Computed values

Formula & Space group & Functional & Result & experiment \\
\hline
chalcopyrite CdSnAs$_{2}$ & - & vdW-DF2 & theoretical electronic band gap 0.0 eV & band gap = 0.26 eV (chalcopyrite) \\
InAlB2As4 & Pmm2 & r2SCAN & density ρ 5.009 g/cm^3; nearest-neighbor distance averaged over all atoms 2.248 Å; a-axis lattice constant 3.705 Å; b 7.421 Å; lattice parameter c 5.584 Å; average first-shell bond length around the As site 2.226 Å & - \\